Computed values

* amorphous In-Zn mixed oxide with a molar In-to-Zn ratio of 1:3, nearest metal to an H on metal at interstitial H (charge -1): DFT-r2SCAN (remark: such values missed their lab check; a learned potential made the glass; some sites may ionize in a larger cell; some sites aren't minima in HSE06; some sites include a lasting rearrangement of the glass; most sites probably have a lower form) size of the quadrupole coupling C_Q of ⁶⁷Zn (mean over 26 sites where that is Zn) 17.3 MHz, size of the quadrupole coupling C_Q of ⁶⁷Zn (lowest of 26 sites where that is Zn) 7.0 MHz, size of the quadrupole coupling C_Q of ⁶⁷Zn (highest of 26 sites where that is Zn) 44.1 MHz, scatter (1σ) of the size of the quadrupole coupling C_Q of ⁶⁷Zn (over 26 sites where that is Zn) 7.5 MHz, size of the quadrupole coupling C_Q of ⁶⁷Zn (mean over the 20 sites where it's bonded to 3 O and 1 H) 18.0 MHz, size of the quadrupole coupling C_Q of ⁶⁷Zn (mean over the 5 sites where it's bonded to 4 O and 1 H) 15.3 MHz
* amorphous Ga-Zn oxide (Ga:Zn = 1:1), metal with a share of the trapped electrons at interstitial H (charge -1; with two electrons trapped on metals): LAK on r²SCAN geometries (remark: such values missed their lab check; a learned potential made the glass; some sites may ionize in a larger cell; most sites include a lasting rearrangement of the glass) size of the quadrupole coupling C_Q of ⁶⁷Zn (mean over 27 sites where that is Zn) 27.7 MHz, size of the quadrupole coupling C_Q of ⁶⁷Zn (lowest of 27 sites where that is Zn) 13.1 MHz, size of the quadrupole coupling C_Q of ⁶⁷Zn (highest of 27 sites where that is Zn) 47.8 MHz, scatter (1σ) of the size of the quadrupole coupling C_Q of ⁶⁷Zn (over 27 sites where that is Zn) 10.5 MHz, size of the quadrupole coupling C_Q of ⁶⁷Zn (mean over the 5 sites where it's bonded to 2 O) 43.9 MHz, size of the quadrupole coupling C_Q of ⁶⁷Zn (mean over the 22 sites where it's bonded to 3 O) 24.0 MHz
* amorphous In-Zn mixed oxide with a molar In-to-Zn ratio of 1:1, metal with a share of the trapped electrons at an O vacancy (charge 0): LAK on r²SCAN geometries (remark: such values missed their lab check; a learned potential made the glass; some sites may ionize in a larger cell; some sites include a lasting rearrangement of the glass) size of the quadrupole coupling C_Q of ⁶⁷Zn (mean over 10 sites where that is Zn) 26.9 MHz, size of the quadrupole coupling C_Q of ⁶⁷Zn (lowest of 10 sites where that is Zn) 4.2 MHz, size of the quadrupole coupling C_Q of ⁶⁷Zn (highest of 10 sites where that is Zn) 55.8 MHz, scatter (1σ) of the size of the quadrupole coupling C_Q of ⁶⁷Zn (over 10 sites where that is Zn) 16.4 MHz